HSE06 predicts that Zn_Si-F_i in silicon (charge +1, spin 1, about Cs symmetry, nucleus: Si with 4 Si at 2.34 to 2.36 Å, 3.68 Å from the atom with the most spin) (remark: the ground state is unsure; not fully relaxed; sensitive to the k-mesh) has a net spin on the atom (in its Voronoi cell) of 0.042 electrons, a net s spin on the atom (in its PAW sphere) of 0.002 electrons, a net p spin on the atom (in its PAW sphere) of 0.018 electrons and a net d spin on the atom (in its PAW sphere) of 0.001 electrons.